First-principles data

[GFN1-xTB (tight binding)] Ge9Si (Cm, monoclinic), neutral Ge vacancy defect (Vac_Ge) (site 1 of 9), 30 atoms per supercell: calculated gap between the highest occupied and lowest unoccupied levels = 0.000 eV
[WC] Al2TeSe, Sb substituting for Se in a sheet, 1 in 9 (remark: doubtful): E_vac − E_CBM = 4.73 eV